reduced-density amorphous InGaZnO4 (ρ = 4.75 g cm⁻³), O atom (bonded to 1 In, 1 Ga and 1 Zn at 1.80 to 2.13 Å), defect-free, quenched sample 3; HSE06 on r²SCAN geometries (remark: such values missed their lab check; a learned potential made the glass); NQCC C_Q for ¹⁷O: 5.95 MHz
W(CO)6 adsorbate on the clean (110) surface of tungsten, coverage 0.88 per nm², intact; rev-vdW-DF2 (remark: the same calculation in r2SCAN+rVV10 missed its lab check; partly dissociated, with a bond stretched by over 18%; at best metastable, as a reacted form is lower in r2SCAN+rVV10); adsorption energy (negative if bound): -4.84 eV
titanium substituting for scandium at the Σ3 (112)[1-10] symmetric tilt grain boundary in L1_2 Al3Sc, one solute atom per 1.64 nm²; PBEsol (remark: not checked against measurements; the cut leaves faces that lie above the crystal's plain ones); Rice-Wang change in cleavage work per impurity atom (negative when embrittling), impurity at its minimum-energy site on either cleaved surface: 0.10 eV
Sn(NMe2)4 adsorbed on bare Ge(100), with buckled dimers (p(2×2)), coverage 0.78 per nm², reacted: split into SnC6H18N3 (on Ge) and C2H6N (on Ge), 1 Sn-N bond opened; r²SCAN+rVV10 (remark: this method missed its lab check; other products may be lower); reactive adsorption energy from the gas (negative if exothermic): -4.34 eV
amorphous indium gallium zinc oxide with an atomic ratio of In:Ga:Zn = 3:1:2, In atom (bonded to 6 O; 2.88 Å from the defect) at interstitial H (charge -1; as a hydroxyl; nearest metals Zn at 2.3 Å, Zn at 2.5 Å, In at 2.6 Å, In at 2.6 Å and In at 2.9 Å); HSE06 on r²SCAN geometries (remark: such values missed their lab check, which had only other elements; a learned potential made the glass; it may ionize in a larger cell; metals trap two of the electrons, and in HSE06 such forms are almost never as stable as charge +1; the sign means little, as η is near 1); QCC C_Q for In-115: -301 MHz
surface-hydroxylated m-HfO2(-111) (2.3 OH_t and 2.3 OH_br per nm²), surface Hf atom (bonded to 6 O, and to O of the adsorbate; 1.8 Å below the adsorbate-free surface's top heavy atom) beside intact adsorbed EtOH, coverage 0.76 per nm²; r²SCAN+rVV10; minimum bond distance r_min(Hf–O): 2.06 Å; longest Hf–O bond length: 2.25 Å; hafnium–oxygen bond distance to the adsorbate: 2.28 Å
clean molybdenum (110) surface, reaction Hf(NMe2)4 → Hf(NMe2)3* + NMe2* (Hf(NMe2)4 = tetrakis(dimethylamido)hafnium) at a full inhibitor layer of 3-hexyne (bound by hexyne → C6H9* + ½ H2; 3.3 per nm²), 1.54 nm² cell; rev-vdW-DF2//r²SCAN+rVV10 (remark: not checked against measurements; a structure isn't fully relaxed; from a constrained structure, not a true saddle); transition-state energy referenced to the reactants at infinite separation: 2.92 eV; E_a from the adsorbed state: 3.54 eV; shift of the transition-state energy by the inhibitor, inhibited less uninhibited surface, each at its best site: 5.66 eV
wurtzite BeO, Y incorporated on the Be sublattice; G0W0@r²SCAN + r²SCAN relaxation energies (remark: less sure for a partly filled d or f shell; the host's gap may be too narrow; the carriers probably lie mostly on the host's atoms; not converged with the cell's size; not checked against measurements); transition level ε(2-/-) measured from the VBM: 9.58 eV
CH3OH adsorbed on Si-terminated MnP-type RhSi(011) (axes b < a < c); detailed balance with unit sticking on optB88-vdW//rev-vdW-DF2 (remark: the same calculation in rev-vdW-DF2 missed its lab check on binding energies); log10 of the thermal desorption rate constant k_des in s⁻¹ at 200 °C: 7.3; log10 of the thermal desorption rate constant k_des in s⁻¹ at 300 °C: 8.8; log10 of the thermal desorption rate constant k_des in s⁻¹ at 400 °C: 9.8
brookite TiO2 with 1 Be substituting for Ti and 1 O vacancy per 16 formula units, lowest arrangement found, stress-free; r²SCAN+rVV10 (remark: this method missed its lab check; the rutile cell is partly reconstructed; the rutile cell can't hold a distortion that may lower it; the brookite cell is partly reconstructed; these methods wrongly put other TiO2 phases below rutile; the brookite cell's phonons weren't tested); energy with the rutile phase taken as zero: 2.9 meV per formula unit
α-Al2O3, P incorporated on the O sublattice, net spin 0 μB at charge +5 and 1 μB at charge +4; r2SCAN (remark: it has rearranged away from the named sites; an unsure charge correction; such energies were too low in their lab check); vertical luminescence energy for conduction-band electron capture, initial defect charge +5: 4.51 eV; vertical excitation energy from the defect level to the CBM, initial charge state +4: 7.05 eV; vertical photoluminescence energy for hole capture at charge +4: 0.10 eV; E_opt (vertical), hole photoionization to the valence band from charge +5: 2.64 eV
an isolated pair of neutral La and W atoms, lowest electronic state found; scalar-relativistic r²SCAN; E(HOMO) at a distance of 0.4 Å: -3.65 eV; E(HOMO) at a distance of 0.45 Å: -2.76 eV; E(HOMO) at a distance of 0.5 Å: -2.54 eV; E(HOMO) at a distance of 0.6 Å: -1.74 eV; E(HOMO) at a distance of 0.7 Å: -3.88 eV; E(HOMO) at a distance of 0.8 Å: -2.83 eV
the reaction AlClI* → AlCl* + I* on Al/Co-terminated CoAl(110); RPBE//rev-vdW-DF2 (remark: a bond is so stretched that an adsorbate may be little more than its pieces); intrinsic activation energy of the surface step, from the adsorbed reactant: 0.17 eV
gaseous MoF3(NH2), name: amidotrifluoromolybdenum; binary-encounter-Bethe (BEB) theory on Hartree-Fock orbitals with an ωB97M-V threshold (remark: not checked against measurements; Hartree-Fock's electronic state may differ from DFT's); total ionisation cross section σ_ion for 10 eV electrons: 0.0674 Å²; total ionisation cross section σ_ion for 12 eV electrons: 0.185 Å²; total ionisation cross section σ_ion for 15 eV electrons: 0.514 Å²; total ionisation cross section σ_ion for 20 eV electrons: 1.60 Å²; total ionisation cross section σ_ion for 30 eV electrons: 4.37 Å²; total ionisation cross section σ_ion for 50 eV electrons: 7.23 Å²
CsCl-type LuPd in Pm-3m, (111) top surface, current in that plane and perpendicular to [10-1], single crystal with fully diffuse surfaces; r²SCAN + a Boltzmann size-effect model (remark: not checked against measurements; its bulk resistivity comes from a calculation that missed its lab check); electrical resistivity at T = 295 K for a square cross-section interconnect line with 5 nm width: 26.5 μΩ cm; electrical resistivity at T = 295 K for a square cross-section interconnect line with 10 nm width: 16.7 μΩ cm; electrical resistivity at T = 295 K for a square cross-section interconnect line with 20 nm width: 11.9 μΩ cm
TS for inward diffusion of O at Ru(0001), 1.7 O atoms/nm², between its most stable site up to 2.15 Å deep and that 2.15 to 4.3 Å deep; rev-vdW-DF2; largest shift in a host atom's position: 0.34 Å; energy penalty for host lattice deformation: 2.82 eV